Calculated properties

## Ba3P (space group C2/m)
r2SCAN+rVV10 results
remark: the magnetic order is undecided
maximum on-site magnetic moment: 0.06 μB
μ_0M: 0.06 T
magnitude of the spin polarisation of the Fermi-level density of states: 14 %

## Co₁₄FeGe (space group P4/mmm)
DFT-r2SCAN results
maximum on-site magnetic moment: 2.96 μB
μ_0M: 1.83 T
magnitude of the spin polarisation of the Fermi-level density of states: 60 %
energetic preference for ferromagnetism over the lowest-lying alternative ordering: 85 meV per magnetic atom

## MgNiTiO(PO4)2 (space group Pnma)
r2SCAN+U results
remark: the magnetic order is undecided
maximum on-site magnetic moment: 1.72 μB
μ_0M: 0.14 T
energetic preference for ferromagnetism over the lowest-lying alternative ordering: 0.0 meV per magnetic atom

## WTi₂ (space group P-3m1)
DFT-r2SCAN results
maximum on-site magnetic moment: 0.44 μB
μ_0M: 0.00 T
magnitude of the spin polarisation of the Fermi-level density of states: 0.00 %
energetic preference for ferromagnetism over the lowest-lying alternative ordering: -11 meV per magnetic atom